First-principles data

| crystal | space group | system | method | remark | thermopower S with 1e+18 carriers/cm³ at 300 K [μV K⁻¹] | thermopower S with 1e+19 carriers/cm³ at 300 K [μV K⁻¹] | thermopower S with 1e+20 carriers/cm³ at 300 K [μV K⁻¹] | thermopower S with 1e+21 carriers/cm³ at 300 K [μV K⁻¹] |
|---|---|---|---|---|---|---|---|---|
| AuAgO2 | P2_1/c, #14 | n-type conduction | r²SCAN + SOC | The undoped crystal's own electrons and holes change the coefficient by 10 μV/K or more up to 10¹⁹ per cm³ at 900 K, and the second set's often at heavier doping and lower temperature too. Those values hang on the gap, and on giving electrons and holes the same relaxation time. r2SCAN usually makes a gap too narrow. HSE06 gives these bands a gap of 1.85 eV | -565 | -368 | -179 | -48 |